Calculations on an O atom (bonded to 3 In and 1 Ga; 3.51 Å from the defect) at an O vacancy holding one H (charge +1; as H on metal; the missing O was bonded to 2 In and 1 Ga; nearest metals In at 2.0 Å, In at 2.1 Å, Ga at 2.8 Å, In at 3.1 Å and Ga at 3.2 Å) in non-crystalline In-Ga oxide of metal composition In:Ga = 2:1 with r2SCAN meta-GGA (remark: such values missed their lab check; a learned potential made the glass; includes a lasting rearrangement of the glass) yield a ¹⁷O quadrupolar coupling constant C_Q of -3.05 MHz and an electric field gradient asymmetry parameter of 0.45.
With r2SCAN meta-GGA, we obtain for an O atom (bonded to 3 Ga; 3.02 Å from the defect) at an O vacancy holding one H (charge +1; as H on metal; the missing O was bonded to 2 In and 1 Ga; nearest metals Ga at 1.5 Å, In at 2.2 Å, In at 2.7 Å, Ga at 3.5 Å and Ga at 3.6 Å) in a-InGaZnO$_{4}$ obtained at a quenching rate of 270 K ps⁻¹ (remark: such values missed their lab check; a learned potential made the glass) a ¹⁷O quadrupolar coupling constant C_Q of 6.98 MHz and an electric field gradient asymmetry parameter of 0.31.
Calculations on an O atom (bonded to 3 In and 1 Ga at 1.93 to 2.35 Å) (the higher in coupling of 2 such) in amorphous 3:1:1 indium-gallium-zinc oxide (defect-free, quenched sample 2) with r2SCAN with semicore states (remark: such values missed their lab check; a learned potential made the glass; the sign means little, as η is near 1) yield a ¹⁷O quadrupolar coupling constant C_Q of 1.11 MHz.
Calculations on an O atom (bonded to 2 In and 1 Ga at 1.86 to 2.22 Å) in amorphous 5:1:6 indium-gallium-zinc oxide (defect-free, quenched sample 1) with r2SCAN with semicore states (remark: such values missed their lab check; a learned potential made the glass) yield a ¹⁷O quadrupolar coupling constant C_Q of 3.65 MHz.
With HSE06 on r2SCAN geometries, we obtain for an O atom (bonded to 3 In and 1 Zn at 2.05 to 2.28 Å) in amorphous In-Ga-Zn oxide (In:Ga:Zn = 2:1:2) (defect-free, quenched sample 1) (remark: such values missed their lab check; a learned potential made the glass) a ¹⁷O quadrupolar coupling constant C_Q of 2.20 MHz.
Calculations on an O atom (bonded to 3 In and 1 Zn; 3.25 Å from the defect) at interstitial H (charge -1; as a hydroxyl; nearest metals Ga at 2.3 Å, Zn at 2.5 Å, In at 2.7 Å, In at 2.8 Å and Zn at 2.8 Å) in amorphous 2:1:1 indium-gallium-zinc oxide with HSE06 on r2SCAN geometries (remark: such values missed their lab check; a learned potential made the glass; it may ionize in a larger cell; metals trap two of the electrons, and in HSE06 such forms are almost never as stable as charge +1; includes a lasting rearrangement of the glass) yield a ¹⁷O quadrupolar coupling constant C_Q of 3.79 MHz.
With r2SCAN meta-GGA, we obtain for an O atom (bonded to 3 In and 1 Zn; 2.60 Å from the defect) at interstitial H (charge +1; as a hydroxyl; nearest metals Ga at 2.3 Å, Zn at 2.7 Å, In at 2.7 Å, Ga at 2.9 Å and In at 2.9 Å) in amorphous 1:3:2 indium-gallium-zinc oxide (remark: such values missed their lab check; a learned potential made the glass; the sign means little, as η is near 1) a ¹⁷O quadrupolar coupling constant C_Q of -1.90 MHz and an electric field gradient asymmetry parameter of 0.94.
Calculations on an O atom (bonded to 2 In and 2 Ga; 2.92 Å from the defect) at interstitial H (charge -1; as a hydroxyl; nearest metals Ga at 2.3 Å, Zn at 2.5 Å, Zn at 2.5 Å, Zn at 2.5 Å and Ga at 2.6 Å) in amorphous 4:2:3 indium-gallium-zinc oxide with HSE06 on r2SCAN geometries (remark: such values missed their lab check; a learned potential made the glass; it may ionize in a larger cell; metals trap two of the electrons, and in HSE06 such forms are almost never as stable as charge +1; the sign means little, as η is near 1) yield a ¹⁷O quadrupolar coupling constant C_Q of 2.54 MHz.
With r2SCAN meta-GGA, we obtain for an O atom (bonded to 1 In, 1 Ga and 2 Zn; 2.60 Å from the defect) at an O vacancy holding two H (charge 0; as two H on metals; the missing O was bonded to 1 In and 3 Zn; nearest metals Zn at 1.9 Å, Zn at 2.1 Å, Zn at 2.3 Å, In at 2.6 Å and Zn at 3.1 Å) in amorphous 1:1:4 indium-gallium-zinc oxide (remark: such values missed their lab check; a learned potential made the glass; the sign means little, as η is near 1) a ¹⁷O quadrupolar coupling constant C_Q of 2.91 MHz and an electric field gradient asymmetry parameter of 0.98.
With HSE06 on r2SCAN geometries, we obtain for an O atom (bonded to 1 In, 1 Ga and 2 Zn; 3.64 Å from the defect) at an O vacancy (charge +2; the missing O was bonded to 2 Ga and 1 Zn; nearest metals Zn at 1.6 Å, Ga at 2.4 Å, Ga at 2.7 Å, Zn at 3.5 Å and Ga at 3.5 Å) in amorphous 2:3:1 indium-gallium-zinc oxide (remark: such values missed their lab check; a learned potential made the glass) a ¹⁷O quadrupolar coupling constant C_Q of -3.37 MHz.
Calculations on an O atom (bonded to 2 In, 1 Ga and 1 Zn at 1.94 to 2.34 Å) in amorphous 2:2:1 indium-gallium-zinc oxide (defect-free, quenched sample 1) with r2SCAN with semicore states (remark: such values missed their lab check; a learned potential made the glass; the sign means little, as η is near 1) yield a ¹⁷O quadrupolar coupling constant C_Q of 3.53 MHz.
Calculations on an O atom (bonded to 1 In and 2 Ga at 1.85 to 2.13 Å) in amorphous 1:1:2 indium-gallium-zinc oxide (defect-free, quenched sample 1) with LAK on r2SCAN geometries (remark: such values missed their lab check; a learned potential made the glass) yield a ¹⁷O quadrupolar coupling constant C_Q of 4.92 MHz.